Calculated properties

formula, space group, functional, remark, ΔEf [eV/atom]
BiKSTe, #160, vdW-DF3-opt2, -, -0.77
Cu2InPSe4, #121, WC, -, -0.11
InB3AsBi3, Amm2, MACE-MPA-0 (machine-learned potential), -, 0.56
MgCaSe2, #160, HSE06, doubtful: it includes the strain energy of another functional's geometry, -1.71
CdPb6Se7, #139, PET-OMAD-S (machine-learned potential), -, -0.51
Cu4Si2Te5S, #8, PET-OMat-S (machine-learned potential), -, -0.10
Ca2K3F7, #139, MS0, -, -3.36
Al2GaZn2, #164, LDA, -, 0.13
ScReNi4, F-43m, r2SCAN, -, -0.13
Cs2LiAlCl6, Fm-3m, HSE06, -, -1.93
Cd2AgAu5, I4/mmm, r2SCAN, -, -0.15
LuAlBr5Cl, P1, rVV10, -, -1.78
SnF3, #225, PET-MAD-S 1.6 (machine-learned potential), -, -2.57
arsenopyrite-type FeAsTe, -, PBEsol, -, -0.34
ScAlGa, I4/mmm, LDA, -, -0.60
PtPdFr2O4, #38, PBEsol, -, -0.90
CaPd2SiAs, I4mm, LDA, -, -0.87
AlNaSiSe4, #82, PET-OMat-S (machine-learned potential), -, -0.78
CdMg3O4, #47, WC, doubtful: it includes the strain energy of another functional's geometry, -2.28
In6ZrAl, #123, r2SCAN, -, -0.06
Na3Cs3H4F2, #38, PBEsol, -, -0.91
Mg2Hg2Zn3Te7, R3m, r2SCAN, -, -0.58
Sn3As4, #215, PET-OMat-S (machine-learned potential), -, -0.03
WMo2, Cmcm, SevenNet-0 (machine-learned potential), -, -0.02